Within HSEsol, Hf3TiSe8 (R-3m) is found to have a computed smallest direct gap of 0.637 eV. Within r2SCAN+rVV10, Mn_Si in wurtzite-derived zinc silicon nitride (1 out of 8) is found to have a substitution energy of 3.75 eV. Ag21Al2Sn (Immm) was studied in SOGGA (remark: doubtful: it includes the strain energy of another functional's geometry), where its formation energy equals -0.05 eV/atom. MoCo₂Pt (I4̄m2) was studied in OFR2, where its density of states within about 0.2 eV of the Fermi level equals 0.820 states/eV per atom, its mean Fermi velocity equals 2.619 10⁵ m/s, its spin polarisation near the Fermi level equals -9.95 % and its largest spin moment on one atom equals 1.410 μB.